Simulation summary

## chlorine substituted on an Si site at the coincidence interface of Pnma NiSi(010) with Ta-terminated TaN(0001) in the WC structure, solute on the most compressed Si site, one per 1.42 nm², 5:19 cell match, 7.4° rotation, TaN strain 3.5% and -3%
r2SCAN results
remark: not checked against measurements; an idealized interface, with no sites tried inside the TaN
solute segregation energy, referenced to a substitutional site in bulk NiSi (negative values favour segregation): 0.76 eV